Computed values

## Ca₂PoI₂ (R3̄m), temperature: 300, bands: hse06, carriers: holes, doping: 19
strained cells' stresses (r2SCAN+rVV10) results
input longitudinal modulus for the AMSET calculation: 33 GPa

## BaPb₂F₆ (I4/mmm)
r2SCAN+rVV10 results
density: 6.89 g/cm^3
energy above the convex hull of competing phases: 15 meV/atom
cohesive energy (E_coh): 4.65 eV per atom

## Pd5TlAs (P4/mmm)
r2SCAN results
ΔE_f: -0.4 eV per atom

## ZrF₃ (P6₃/mcm)
rev-vdW-DF2 results
ΔE_f: -3.3 eV per atom
measured: ZrF3 (phase not stated): formation enthalpy = -1441.6 kJ/mol